Relaxed structures from a DFT study of these cases, among others:
- the reaction 1/2 F2(g) → F(surface) on initially bare Au(100), after adsorbing 0.7 F per nm²
- the reaction F(g) → F(surface) on initially bare Au(100), after adsorbing 0.7 F per nm²
- the reaction HF(g) → F(surface) + 1/2 H2(g) on initially bare Au(100), after adsorbing 0.7 F per nm²
- the removal of one surface atom as Au(g) on initially bare Au(100), after adsorbing 0.7 F per nm²
- the removal of one surface atom as AuF(g) on initially bare Au(100), after adsorbing 0.7 F per nm²
- the removal of one surface atom as Au(g) on bare Au(100)
- the reaction 1/2 F2(g) → F(surface) on initially bare Au(100), after adsorbing 3.0 F per nm²
- the reaction F(g) → F(surface) on initially bare Au(100), after adsorbing 3.0 F per nm²

They can include metastable forms and reference structures, such as a clean host or a free molecule. Learned potentials proposed many of the starting structures, and made any amorphous part.

The surface at one coverage (Au80F), relaxed in r2SCAN+rVV10 with the first 32 atoms held:
81
Lattice="11.5975 0 0 0 11.5975 0 0 0 28" pbc="T T F"
Au 1.45 1.45 2
Au 4.349 1.45 2
Au 7.248 1.45 2
Au 10.148 1.45 2
Au 1.45 4.349 2
Au 4.349 4.349 2
Au 7.248 4.349 2
Au 10.148 4.349 2
Au 1.45 7.248 2
Au 4.349 7.248 2
Au 7.248 7.248 2
Au 10.148 7.248 2
Au 1.45 10.148 2
Au 4.349 10.148 2
Au 7.248 10.148 2
Au 10.148 10.148 2
Au 0 0 4.05
Au 2.899 0 4.05
Au 5.799 0 4.05
Au 8.698 0 4.05
Au 0 2.899 4.05
Au 2.899 2.899 4.05
Au 5.799 2.899 4.05
Au 8.698 2.899 4.05
Au 0 5.799 4.05
Au 2.899 5.799 4.05
Au 5.799 5.799 4.05
Au 8.698 5.799 4.05
Au 0 8.698 4.05
Au 2.899 8.698 4.05
Au 5.799 8.698 4.05
Au 8.698 8.698 4.05
Au 1.437 1.442 6.101
Au 4.349 1.447 6.096
Au 7.261 1.442 6.101
Au 10.147 1.436 6.109
Au 1.442 4.338 6.096
Au 7.255 4.338 6.096
Au 10.147 4.341 6.091
Au 4.349 4.351 6.086
Au 4.349 7.246 6.086
Au 1.443 7.26 6.097
Au 7.255 7.26 6.097
Au 10.147 7.257 6.091
Au 1.437 10.156 6.101
Au 4.349 10.15 6.097
Au 7.26 10.155 6.101
Au 10.147 10.164 6.109
Au 2.89 0 8.133
Au 5.808 0 8.134
Au 2.902 2.909 8.13
Au 5.796 2.909 8.13
Au 0.014 5.799 8.112
Au 2.905 5.799 8.134
Au 5.793 5.799 8.134
Au 8.684 5.799 8.112
Au 2.902 8.689 8.13
Au 5.796 8.689 8.131
Au 8.732 0.001 8.224
Au 11.563 0.001 8.223
Au 8.705 2.885 8.155
Au 11.591 2.885 8.155
Au 8.705 8.715 8.156
Au 11.591 8.714 8.155
Au 1.498 1.465 10.158
Au 4.349 1.453 10.162
Au 7.201 1.465 10.158
Au 10.149 1.669 10.244
Au 1.459 4.359 10.161
Au 4.349 4.351 10.169
Au 7.24 4.36 10.16
Au 10.148 4.424 10.158
Au 1.459 7.24 10.161
Au 4.349 7.248 10.169
Au 7.239 7.24 10.16
Au 10.148 7.175 10.158
Au 10.15 9.93 10.244
Au 1.498 10.135 10.157
Au 4.349 10.146 10.163
Au 7.201 10.135 10.157
F 10.147 0.001 11.68

The surface at one coverage (Au80F4), relaxed in r2SCAN+rVV10 with the first 32 atoms held:
84
Lattice="11.5975 0 0 0 11.5975 0 0 0 28" pbc="T T F"
Au 1.45 1.45 2
Au 4.349 1.45 2
Au 7.248 1.45 2
Au 10.148 1.45 2
Au 1.45 4.349 2
Au 4.349 4.349 2
Au 7.248 4.349 2
Au 10.148 4.349 2
Au 1.45 7.248 2
Au 4.349 7.248 2
Au 7.248 7.248 2
Au 10.148 7.248 2
Au 1.45 10.148 2
Au 4.349 10.148 2
Au 7.248 10.148 2
Au 10.148 10.148 2
Au 0 0 4.05
Au 2.899 0 4.05
Au 5.799 0 4.05
Au 8.698 0 4.05
Au 0 2.899 4.05
Au 2.899 2.899 4.05
Au 5.799 2.899 4.05
Au 8.698 2.899 4.05
Au 0 5.799 4.05
Au 2.899 5.799 4.05
Au 5.799 5.799 4.05
Au 8.698 5.799 4.05
Au 0 8.698 4.05
Au 2.899 8.698 4.05
Au 5.799 8.698 4.05
Au 8.698 8.698 4.05
Au 4.334 1.442 6.102
Au 7.252 1.445 6.097
Au 1.466 1.457 6.102
Au 10.147 1.454 6.097
Au 1.435 4.342 6.102
Au 4.352 4.344 6.097
Au 7.247 4.353 6.097
Au 10.164 4.356 6.102
Au 1.453 7.244 6.097
Au 10.133 7.241 6.102
Au 4.348 7.253 6.097
Au 7.265 7.256 6.102
Au 7.234 10.14 6.102
Au 10.151 10.143 6.097
Au 1.448 10.152 6.097
Au 4.366 10.155 6.102
Au 0.025 0.035 8.103
Au 5.777 2.864 8.102
Au 8.723 2.934 8.103
Au 2.878 5.763 8.102
Au 5.824 5.833 8.102
Au 2.925 8.733 8.103
Au 11.576 8.663 8.103
Au 8.676 11.562 8.102
Au 2.923 0.035 8.209
Au 0.023 2.935 8.208
Au 2.878 2.864 8.21
Au 8.721 5.834 8.209
Au 11.577 5.763 8.209
Au 5.822 8.733 8.21
Au 8.677 8.662 8.21
Au 5.778 11.562 8.21
Au 10.073 1.408 10.138
Au 7.326 1.49 10.138
Au 7.174 4.308 10.139
Au 4.427 4.389 10.138
Au 4.274 7.207 10.139
Au 1.527 7.289 10.138
Au 1.375 10.107 10.139
Au 10.225 10.188 10.138
Au 1.229 1.394 10.231
Au 4.573 1.504 10.232
Au 9.927 4.294 10.231
Au 1.674 4.404 10.231
Au 7.027 7.193 10.232
Au 10.371 7.303 10.231
Au 4.128 10.093 10.232
Au 7.472 10.202 10.232
F 2.9 1.455 11.637
F 0.001 4.351 11.637
F 8.7 7.247 11.637
F 5.8 10.15 11.637

The surface at one coverage (Au80F8), relaxed in r2SCAN+rVV10 with the first 32 atoms held:
88
Lattice="11.5975 0 0 0 11.5975 0 0 0 28" pbc="T T F"
Au 1.45 1.45 2
Au 4.349 1.45 2
Au 7.248 1.45 2
Au 10.148 1.45 2
Au 1.45 4.349 2
Au 4.349 4.349 2
Au 7.248 4.349 2
Au 10.148 4.349 2
Au 1.45 7.248 2
Au 4.349 7.248 2
Au 7.248 7.248 2
Au 10.148 7.248 2
Au 1.45 10.148 2
Au 4.349 10.148 2
Au 7.248 10.148 2
Au 10.148 10.148 2
Au 0 0 4.05
Au 2.899 0 4.05
Au 5.799 0 4.05
Au 8.698 0 4.05
Au 0 2.899 4.05
Au 2.899 2.899 4.05
Au 5.799 2.899 4.05
Au 8.698 2.899 4.05
Au 0 5.799 4.05
Au 2.899 5.799 4.05
Au 5.799 5.799 4.05
Au 8.698 5.799 4.05
Au 0 8.698 4.05
Au 2.899 8.698 4.05
Au 5.799 8.698 4.05
Au 8.698 8.698 4.05
Au 4.346 1.436 6.103
Au 10.145 1.436 6.103
Au 1.447 1.461 6.103
Au 7.246 1.463 6.103
Au 1.446 4.336 6.103
Au 7.245 4.335 6.103
Au 4.345 4.361 6.103
Au 10.144 4.361 6.103
Au 4.345 7.235 6.103
Au 10.144 7.235 6.103
Au 1.446 7.26 6.103
Au 7.245 7.261 6.103
Au 1.447 10.135 6.103
Au 7.246 10.133 6.103
Au 4.346 10.16 6.103
Au 10.144 10.16 6.103
Au 2.893 -0.001 8.157
Au 5.799 -0.001 8.154
Au 2.899 2.898 8.153
Au 5.79 2.897 8.156
Au 8.699 2.9 8.155
Au 11.591 2.897 8.155
Au 2.89 5.798 8.157
Au 5.797 5.797 8.153
Au 8.688 5.798 8.156
Au 11.594 5.798 8.154
Au 2.898 8.697 8.153
Au 5.79 8.698 8.156
Au 8.699 8.695 8.156
Au 11.591 8.698 8.155
Au 8.691 11.596 8.155
Au 11.596 11.596 8.154
Au 1.447 1.341 10.177
Au 7.246 1.341 10.175
Au 4.347 1.556 10.177
Au 10.145 1.557 10.176
Au 4.345 4.24 10.177
Au 10.142 4.241 10.178
Au 1.448 4.456 10.176
Au 7.244 4.455 10.175
Au 1.447 7.14 10.176
Au 7.243 7.14 10.175
Au 4.345 7.356 10.176
Au 10.14 7.354 10.179
Au 4.347 10.04 10.178
Au 10.145 10.038 10.177
Au 1.447 10.255 10.176
Au 7.246 10.253 10.175
F 4.337 -0.001 11.68
F 1.426 2.898 11.678
F 7.228 2.898 11.677
F 4.337 5.798 11.678
F 10.166 5.797 11.681
F 1.428 8.698 11.677
F 7.226 8.696 11.678
F 10.134 11.596 11.676

The surface at one coverage (Au80F12), relaxed in r2SCAN+rVV10 with the first 32 atoms held:
92
Lattice="11.5975 0 0 0 11.5975 0 0 0 28" pbc="T T F"
Au 1.45 1.45 2
Au 4.349 1.45 2
Au 7.248 1.45 2
Au 10.148 1.45 2
Au 1.45 4.349 2
Au 4.349 4.349 2
Au 7.248 4.349 2
Au 10.148 4.349 2
Au 1.45 7.248 2
Au 4.349 7.248 2
Au 7.248 7.248 2
Au 10.148 7.248 2
Au 1.45 10.148 2
Au 4.349 10.148 2
Au 7.248 10.148 2
Au 10.148 10.148 2
Au 0 0 4.05
Au 2.899 0 4.05
Au 5.799 0 4.05
Au 8.698 0 4.05
Au 0 2.899 4.05
Au 2.899 2.899 4.05
Au 5.799 2.899 4.05
Au 8.698 2.899 4.05
Au 0 5.799 4.05
Au 2.899 5.799 4.05
Au 5.799 5.799 4.05
Au 8.698 5.799 4.05
Au 0 8.698 4.05
Au 2.899 8.698 4.05
Au 5.799 8.698 4.05
Au 8.698 8.698 4.05
Au 4.341 1.447 6.061
Au 7.256 1.433 6.097
Au 10.154 1.447 6.06
Au 1.445 1.462 6.133
Au 7.252 4.348 6.086
Au 1.449 4.36 6.095
Au 4.341 4.352 6.114
Au 10.153 4.361 6.118
Au 1.456 7.241 6.124
Au 4.351 7.242 6.071
Au 10.149 7.246 6.069
Au 7.243 7.26 6.116
Au 1.449 10.138 6.097
Au 4.361 10.149 6.103
Au 7.245 10.147 6.099
Au 10.141 10.152 6.123
Au 2.868 0.005 8.131
Au 5.818 2.888 8.105
Au 8.683 2.919 8.11
Au 11.588 2.928 8.14
Au 5.8 5.75 8.13
Au 2.892 8.717 8.129
Au 2.922 2.897 8.159
Au 2.922 5.814 8.177
Au 8.676 5.79 8.151
Au 11.59 5.811 8.19
Au 0.019 8.672 8.152
Au 5.831 8.735 8.169
Au 8.672 8.722 8.166
Au 0.026 11.563 8.157
Au 5.825 11.564 8.164
Au 8.671 11.565 8.158
Au 7.291 1.506 10.036
Au 7.209 7.171 10.042
Au 10.199 10.135 10.034
Au 4.264 10.156 10.049
Au 1.324 1.493 10.089
Au 10.07 1.472 10.143
Au 4.399 4.188 10.131
Au 10.005 4.293 10.091
Au 1.595 7.245 10.142
Au 4.518 1.352 10.15
Au 1.638 4.365 10.199
Au 10.04 7.238 10.164
Au 4.38 7.388 10.153
F 6.639 3.575 11.231
F 2.17 9.799 11.209
F 0.081 7.9 11.527
F 2.939 1.566 11.617
F 0.013 4.355 11.605
F 4.743 5.785 11.599
Au 7.869 5.049 11.722
Au 0.639 10.949 11.693
F 6.545 8.315 12.048
F 8.935 9.628 11.957
F 7.612 0.435 12.13
Au 7.083 10.172 12.097
F 10.737 0.532 12.231
F 5.225 10.695 12.201
F 9.076 6.487 12.289

The surface at one coverage (Au80F16), relaxed in r2SCAN+rVV10 with the first 32 atoms held:
96
Lattice="11.5975 0 0 0 11.5975 0 0 0 28" pbc="T T F"
Au 1.45 1.45 2
Au 4.349 1.45 2
Au 7.248 1.45 2
Au 10.148 1.45 2
Au 1.45 4.349 2
Au 4.349 4.349 2
Au 7.248 4.349 2
Au 10.148 4.349 2
Au 1.45 7.248 2
Au 4.349 7.248 2
Au 7.248 7.248 2
Au 10.148 7.248 2
Au 1.45 10.148 2
Au 4.349 10.148 2
Au 7.248 10.148 2
Au 10.148 10.148 2
Au 0 0 4.05
Au 2.899 0 4.05
Au 5.799 0 4.05
Au 8.698 0 4.05
Au 0 2.899 4.05
Au 2.899 2.899 4.05
Au 5.799 2.899 4.05
Au 8.698 2.899 4.05
Au 0 5.799 4.05
Au 2.899 5.799 4.05
Au 5.799 5.799 4.05
Au 8.698 5.799 4.05
Au 0 8.698 4.05
Au 2.899 8.698 4.05
Au 5.799 8.698 4.05
Au 8.698 8.698 4.05
Au 7.26 1.429 6.115
Au 10.151 1.435 6.051
Au 1.447 1.482 6.128
Au 4.356 1.456 6.054
Au 7.253 4.339 6.081
Au 10.155 4.349 6.118
Au 1.443 4.362 6.134
Au 4.321 4.356 6.119
Au 1.458 7.243 6.11
Au 10.133 7.241 6.061
Au 4.348 7.259 6.062
Au 7.228 7.26 6.126
Au 1.45 10.149 6.068
Au 7.247 10.147 6.099
Au 10.129 10.144 6.129
Au 4.37 10.167 6.112
Au 2.878 0.035 8.09
Au 5.835 2.898 8.11
Au 8.708 2.902 8.108
Au 5.777 5.769 8.099
Au 8.642 5.773 8.145
Au 11.543 5.84 8.14
Au 0.004 8.69 8.105
Au 2.895 8.768 8.109
Au 0.013 11.546 8.136
Au 2.931 2.922 8.181
Au 11.569 2.864 8.151
Au 2.901 5.864 8.182
Au 8.654 8.714 8.18
Au 5.822 8.756 8.194
Au 5.843 11.563 8.187
Au 8.673 11.556 8.191
F 1.351 4.428 9.598
Au 1.398 1.396 10.033
Au 7.322 1.533 10.047
Au 7.185 7.155 10.037
Au 10.21 10.114 10.026
Au 4.543 1.504 10.135
Au 10.003 4.248 10.11
Au 4.459 4.315 10.062
Au 10.015 7.127 10.139
Au 1.481 7.411 10.062
Au 4.27 7.436 10.142
Au 4.223 10.232 10.06
Au 10.11 1.474 10.191
F 2.192 9.744 11.248
F 6.808 3.45 11.353
F 5.181 5.927 11.447
F 11.479 8.132 11.443
F 3.054 0.891 11.527
Au 0.637 10.889 11.7
Au 7.899 5.05 11.757
F 6.456 8.396 11.935
F 8.919 9.585 11.904
F 11.233 5.013 12.007
F 2.129 6.246 12.049
Au 7.096 10.216 12.04
F 7.709 0.449 12.127
F 0.817 2.601 12.067
F 3.319 3.793 12.092
Au 1.483 4.416 12.111
F 5.267 10.821 12.135
F 10.676 0.418 12.204
F 8.913 6.646 12.286

The surface at one coverage (Au80F24), relaxed in r2SCAN+rVV10 with the first 32 atoms held:
104
Lattice="11.5975 0 0 0 11.5975 0 0 0 28" pbc="T T F"
Au 1.45 1.45 2
Au 4.349 1.45 2
Au 7.248 1.45 2
Au 10.148 1.45 2
Au 1.45 4.349 2
Au 4.349 4.349 2
Au 7.248 4.349 2
Au 10.148 4.349 2
Au 1.45 7.248 2
Au 4.349 7.248 2
Au 7.248 7.248 2
Au 10.148 7.248 2
Au 1.45 10.148 2
Au 4.349 10.148 2
Au 7.248 10.148 2
Au 10.148 10.148 2
Au 0 0 4.05
Au 2.899 0 4.05
Au 5.799 0 4.05
Au 8.698 0 4.05
Au 0 2.899 4.05
Au 2.899 2.899 4.05
Au 5.799 2.899 4.05
Au 8.698 2.899 4.05
Au 0 5.799 4.05
Au 2.899 5.799 4.05
Au 5.799 5.799 4.05
Au 8.698 5.799 4.05
Au 0 8.698 4.05
Au 2.899 8.698 4.05
Au 5.799 8.698 4.05
Au 8.698 8.698 4.05
Au 1.45 1.442 6.145
Au 4.342 1.444 6.058
Au 10.155 1.444 6.057
Au 7.248 1.452 6.119
Au 1.45 4.335 6.114
Au 4.353 4.344 6.07
Au 10.145 4.344 6.07
Au 7.249 4.366 6.102
Au 1.45 7.25 6.124
Au 4.359 7.255 6.061
Au 10.138 7.255 6.061
Au 1.45 10.139 6.114
Au 4.343 10.134 6.092
Au 7.249 10.137 6.118
Au 10.154 10.134 6.092
Au 7.249 7.261 6.165
Au 5.796 2.95 8.109
Au 8.701 2.95 8.109
Au 2.936 5.734 8.079
Au 11.561 5.733 8.08
Au 5.786 11.541 8.109
Au 8.711 11.541 8.109
Au 0.027 2.852 8.164
Au 2.873 2.853 8.164
Au 5.833 5.801 8.172
Au 8.664 5.801 8.173
Au 0.027 8.723 8.17
Au 2.874 8.723 8.17
Au 5.807 8.681 8.185
Au 8.691 8.681 8.185
Au 0.022 11.58 8.152
Au 2.878 11.58 8.153
Au 7.249 1.455 9.938
Au 4.359 4.271 10.047
Au 10.138 4.271 10.048
Au 1.45 7.038 9.969
Au 4.429 1.391 10.062
Au 10.068 1.39 10.062
Au 4.257 7.152 10.1
Au 10.241 7.153 10.1
Au 4.322 10.077 10.079
Au 10.178 10.077 10.079
F 7.248 7.161 10.193
F 1.451 0.723 10.284
F 1.45 3.924 10.369
F 7.249 10.122 10.391
F 5.885 5.272 11.762
F 8.613 5.272 11.762
Au 7.249 3.921 11.911
F 0.084 10.393 11.905
F 2.822 10.391 11.905
F 3.383 1.598 12.049
F 11.112 1.593 12.049
F 5.878 2.567 12.001
F 8.62 2.567 12
Au 7.248 7.906 12.013
F 5.314 7.973 11.972
F 9.183 7.971 11.973
F 5.317 11.121 12.031
F 9.184 11.114 12.033
Au 1.449 1.547 12.069
Au 1.45 4.843 12.125
F 3.383 4.81 12.085
F 11.114 4.809 12.084
Au 1.452 9.046 12.111
Au 7.251 11.152 12.085
F 2.799 7.68 12.249
F 0.101 7.683 12.25
F 7.253 0.529 13.695
F 1.449 2.429 13.746
F 7.248 8.75 13.713
F 1.45 5.676 13.812

A gas (AuF4, net moment 1 μB), relaxed in r2SCAN+rVV10:
5
AuF4
Au 0 0 0
F 0.558 -0.952 1.509
F 1.623 0.93 -0.014
F -0.559 0.952 -1.51
F -1.622 -0.93 0.015

The surface at one coverage (Au80F32), relaxed in r2SCAN+rVV10 with the first 32 atoms held:
112
Lattice="11.5975 0 0 0 11.5975 0 0 0 28" pbc="T T F"
Au 1.45 1.45 2
Au 4.349 1.45 2
Au 7.248 1.45 2
Au 10.148 1.45 2
Au 1.45 4.349 2
Au 4.349 4.349 2
Au 7.248 4.349 2
Au 10.148 4.349 2
Au 1.45 7.248 2
Au 4.349 7.248 2
Au 7.248 7.248 2
Au 10.148 7.248 2
Au 1.45 10.148 2
Au 4.349 10.148 2
Au 7.248 10.148 2
Au 10.148 10.148 2
Au 0 0 4.05
Au 2.899 0 4.05
Au 5.799 0 4.05
Au 8.698 0 4.05
Au 0 2.899 4.05
Au 2.899 2.899 4.05
Au 5.799 2.899 4.05
Au 8.698 2.899 4.05
Au 0 5.799 4.05
Au 2.899 5.799 4.05
Au 5.799 5.799 4.05
Au 8.698 5.799 4.05
Au 0 8.698 4.05
Au 2.899 8.698 4.05
Au 5.799 8.698 4.05
Au 8.698 8.698 4.05
Au 1.467 1.445 6.115
Au 4.35 1.443 6.092
Au 7.243 1.468 6.081
Au 10.138 1.475 6.114
Au 1.451 4.343 6.09
Au 10.164 4.344 6.117
Au 4.344 4.368 6.081
Au 7.239 4.373 6.114
Au 7.265 7.242 6.116
Au 10.148 7.243 6.088
Au 1.444 7.267 6.08
Au 4.338 7.273 6.111
Au 4.365 10.142 6.116
Au 7.248 10.142 6.09
Au 1.439 10.173 6.112
Au 10.142 10.167 6.079
Au 3.027 0.017 8.132
Au 8.683 0.056 8.141
Au 11.489 0.09 8.104
Au 0.134 2.916 8.133
Au 5.784 2.957 8.145
Au 8.586 2.985 8.108
Au 8.831 5.808 8.133
Au 2.883 5.856 8.143
Au 5.684 5.884 8.103
Au 5.929 8.711 8.129
Au 2.785 8.783 8.102
Au 11.578 8.756 8.141
Au 5.806 0.014 8.165
Au 2.91 2.914 8.166
Au 0.008 5.815 8.165
Au 8.707 8.711 8.162
F 10.156 2.627 9.63
F 7.25 5.574 9.633
F 4.352 8.443 9.629
F 1.455 11.29 9.628
Au 4.366 1.532 10.074
Au 7.249 1.508 10.057
Au 1.47 4.438 10.072
Au 4.353 4.412 10.059
Au 1.448 7.311 10.056
Au 10.162 7.335 10.073
Au 7.268 10.229 10.069
Au 10.153 10.216 10.056
F 11.239 0.099 11.549
F 3.236 0.181 11.599
F 8.337 2.962 11.554
F 0.338 3.122 11.609
F 5.432 5.876 11.558
F 9.035 5.983 11.6
F 2.53 8.75 11.558
F 6.128 8.904 11.603
F 8.59 0.154 11.823
F 5.689 3.082 11.828
F 2.783 5.944 11.836
F 11.477 8.899 11.825
F 5.88 0.116 11.901
F 2.982 2.976 11.896
F 0.079 5.932 11.909
F 8.77 8.779 11.89
Au 10.03 0.88 12.869
Au 1.516 2.276 12.921
Au 7.146 3.777 12.872
Au 10.229 5.185 12.927
Au 4.228 6.668 12.877
Au 7.31 8.069 12.918
Au 1.343 9.582 12.868
Au 4.431 10.973 12.921
F 2.887 10.24 13.95
F 11.55 1.59 13.952
F 8.687 4.445 13.953
F 5.754 7.374 13.954
F 2.696 1.435 14.147
F 8.81 1.654 14.103
F 5.947 4.585 14.103
F 8.498 7.24 14.146
F 3.013 7.452 14.11
F 0.149 10.406 14.095
F 11.431 4.389 14.163
F 5.631 10.172 14.156
